Calculated properties

| Compound | Case | Functional | Remark | Result |
|---|---|---|---|---|
| a-Ga-Zn-O (cation ratio Ga:Zn = 1:2) | O atom (neighbours Ga at 1.86 Å (which has 4 O), Zn at 1.92 Å (4 O), Zn at 2.15 Å (4 O), Zn at 2.27 Å (4 O); 2.61 Å from the defect) at an O vacancy (charge +1; the missing O was bonded to 4 Zn; nearest metals Zn at 1.7 Å, Zn at 2.1 Å, Zn at 2.1 Å, Zn at 2.6 Å and Zn at 3.2 Å) | LAK on r2SCAN geometries | a learned potential made the glass; this form is never the stable one in HSE06 | s-orbital spin population in the atom's PAW sphere 0.010 electrons; p-orbital spin population in the atom's PAW sphere 0.037 electrons |
| the reaction star-C4* → CCC* + C* on Al/Co-terminated CoAl(110) | star-C4: three bare carbon atoms around a fourth | harmonic transition-state theory on rev-vdW-DF2 | this method missed its lab check on barriers; the program warned about an electronic state | decadic logarithm of the forward rate coefficient in s⁻¹ at 200 °C 7.2; decadic logarithm of the forward rate coefficient in s⁻¹ at 300 °C 8.2; decadic logarithm of the forward rate coefficient in s⁻¹ at 400 °C 9.0; lg(k_rev/s⁻¹) at 300 °C, site-normalised, unit coverages -2.8 |